Calculated properties

With PBEsol, we obtain for KAu$_{2}$PSe$_{4}$ (I222, #23) (at 6 GPa) a lowest optical phonon frequency at Γ (imaginary shown as negative) of -45.15 cm⁻¹.
Calculations on ordered TiPtGe$_{0.5}$Si$_{0.5}$ (R3m, #160) (-3% biaxial strain in the (0001) plane) with MACE-MPA-0 (machine-learned potential) yield a volume of 17.0 Å³ per atom.
Calculations on HfSi$_{2}$GeO$_{8}$ (Cmm2, #35) (at 1.5 GPa) with PBEsol (remark: without LO-TO splitting) yield a highest-frequency Γ mode without LO–TO splitting of 890 cm⁻¹.
With r²SCAN, we obtain for In$_{2}$AlNSb$_{2}$ (I$\bar{4}$m2, #119) an E$_{form}$ of 0.05 eV/atom.
Calculations on K$_{2}$AuBr$_{2}$Cl$_{2}$ (Cmmm, #65) with r²SCAN yield an average Cl nearest-neighbor distance of 2.431 angstrom.
Calculations on MgCdZnO$_{3}$ (P3m1, #156) (+1.5% uniaxial strain along [1-100]) with DD-r2SCANH yield a calculated bandgap energy of 2.28 eV.
Calculations on CaPd5Si (P4/mmm) with r²SCAN yield a bulk resistivity at room temperature of 7.7 μΩ cm.
Calculations on Mg$_{2}$Hg$_{4}$Se$_{5}$Te (P3m1, #156) (on the lattice of Mg2Cd4Se5Te) with PET-OMat-S (machine-learned potential) (remark: without LO-TO splitting) yield a highest-frequency Γ mode without LO–TO splitting of 271 cm⁻¹.